{"compound": "Ba2InTaO6", "space_group": "Fm-3m", "system": "point defect In_{Ba}, in the growth limit that most favours this defect", "method": "r2SCAN with HSE06 band edges", "remark": "further charges may be stable", "formation energy with the Fermi level at midgap [eV]": 1.60}
{"compound": "Na2HfSi2O7", "space_group": "P-1", "system": "point defect Al_{Hf}, in the growth limit that most favours this defect", "method": "r2SCAN with HSE06 band edges", "remark": "further charges may be stable", "formation energy with the Fermi level at midgap [eV]": 0.55}
{"compound": "MgGa2O4", "space_group": "P4122", "system": "point defect Cl_{O}, Wyckoff position 8d at (0.01, 0.26, 0.75), chemical potential limit that minimizes the defect formation energy", "method": "r2SCAN with HSE06 band edges", "remark": "further charges may be stable", "formation energy with the Fermi level at midgap [eV]": 0.91}
{"compound": "Sr2GaNbO6", "space_group": "I4/m", "system": "point defect Pr_{Sr}, in the growth limit that most favours this defect", "method": "r2SCAN with HSE06 band edges", "remark": "further charges may be stable", "formation energy with the Fermi level at midgap [eV]": -0.80}
{"compound": "beta-TaON", "space_group": "P21/c", "system": "point defect O_{N}, in the growth limit that most favours this defect", "method": "r2SCAN with HSE06 band edges", "remark": "further charges may be stable", "formation energy with the Fermi level at midgap [eV]": -1.06}
{"compound": "zircon-type LuVO4", "space_group": "I41/amd", "system": "Mo on V's site, in the growth that favours it most", "method": "r2SCAN with HSE06 band edges", "remark": "further charges may be stable", "formation energy with the Fermi level at midgap [eV]": -0.84}
{"compound": "Mg2GeO4", "space_group": "Pnma", "system": "Al on Ge's site, in the growth that favours it most", "method": "r2SCAN with HSE06 band edges", "remark": "further charges may be stable", "formation energy with the Fermi level at midgap [eV]": 1.27}
{"compound": "LuBiO3", "space_group": "C2/c", "system": "point defect Sn_{Bi}, in the growth limit that most favours this defect", "method": "r2SCAN with HSE06 band edges", "formation energy with the Fermi level at midgap [eV]": 1.42}